Computed values

ZnPbSe2 [P63mc]; OFR2; mean electron mass: 1.14 m_e